Calculated properties

r2SCAN with independent particles and HSE06's gap, at 589 nm run on TlSbSe2 (R3m), gap: HSE06, wavelength: 589, thickness: 500 finished: refractive index at 589 nm = 5.37, birefringence at 589 nm = 0.274
phonons alone in PBEsol, at 300 K run on Ti2GaN (P63/mmc, hexagonal) finished: mean free path of electrons at 300 K = 8.7 nm
r2SCAN run on Cs3CuPdS4 (Cmc21) finished: density = 4.13 g/cm³, energy above competing phases = 28 meV/atom, cohesive energy = 3.35 eV/atom
r2SCAN run on B3N (P-4m2, tetragonal) finished: computed band gap = 0.00 eV
r2SCAN run on Hf3IrAu2Al3 (P-6, hexagonal) finished: density = 12.48 g/cm³, energy above competing phases = 53 meV/atom, cohesive energy = 5.65 eV/atom, states at Fermi level = 0.35 per eV per atom
r2SCAN run on NbReSi (P-62m, hexagonal) finished: net magnetic moment = 0.00 μB per atom
PBEsol run on Mg2Hg2Al (P3) finished: density = 7.94 g/cm³, states at Fermi level = 0.36 per eV per atom
r2SCAN run on Cs2AgCuI4 (P-4m2, tetragonal) finished: electronic permittivity = 4.03
r2SCAN+rVV10 run on Hg3SbS4Cl (P63mc) finished: volume = 25.1 Å³ per atom
Boltzmann equation in r2SCAN run on CuZn2GaS4 (Pmn21, orthorhombic), temperature: 300 finished: mean lattice thermal conductivity in r2SCAN at 300 K = 15.0 W/(m K), lattice thermal conductivity in its worst direction at 300 K by the Boltzmann equation in r2SCAN = 14.61 W/(m K), ratio of the best direction's lattice thermal conductivity to the worst's at 300 K by the Boltzmann equation in r2SCAN = 1.07, mean width of the phonons, as a share of their frequency, at 300 K by the Boltzmann equation in r2SCAN = 2.4 %, share of the lattice thermal conductivity that is tunnelling between modes at 300 K by the Boltzmann equation in r2SCAN = 1 %
r2SCAN run on sodium tin trifluoride (R3c, rhombohedral) finished: net magnetic moment = 0.00 μB per atom
r2SCAN run on Ta2NiH (C2/m, monoclinic) finished: highest vibration at Γ, without the longitudinal shift = 1266 cm⁻¹, lowest optical vibration = 75 cm⁻¹, frequency of H in step with its own copies = 1194 cm⁻¹
r2SCAN+rVV10 run on HgAlCl4 (P-1) (remark: with a line 89% as strong at 155 cm⁻¹) finished: strongest Raman line between 120 and 400 cm⁻¹ = 249 cm⁻¹
HSE06 with spin-orbit coupling run on Na2AuSb (P63/mmc, hexagonal) finished: band gap by HSE06 with spin-orbit coupling = 0.19 eV, topological band gap by HSE06 = 0.19 eV
r2SCAN with spin-orbit coupling run on PbPtSe (R3, rhombohedral) finished: mean spin splitting at the Fermi level in r2SCAN = 95 meV
r2SCAN run on kesterite Cu2ZnSiTe4 finished: net magnetic moment = 0.00 μB per atom
HSE06 run on BaSbS2I (Cmcm, orthorhombic) finished: computed least direct gap = 1.95 eV
r2SCAN run on TbBiNb2O8 (C2, monoclinic) (remark: 4f moments left out) finished: net magnetic moment = 0.00 μB per atom
r2SCAN, of the electrons alone, at long wavelengths run on Pb3GeS4 (P213, cubic) finished: refractive index = 3.320, birefringence = 0.000
r2SCAN run on KIn(OH)4 (C2, monoclinic) finished: density = 3.62 g/cm³, cohesive energy = 3.78 eV/atom
r2SCAN run on NaClO3 (R3) finished: net magnetic moment = 0.00 μB per atom
PBEsol run on Ho2MgTiO6 (P21/m) finished: static dielectric constant = 32.6
r2SCAN+rVV10 run on Pb(BF4)2 (P-4, tetragonal) finished: density = 4.52 g/cm³, cohesive energy = 5.03 eV/atom
r2SCAN+D4 run on Li3Ge4Br11 (C2, monoclinic) finished: formation energy = -0.92 eV per atom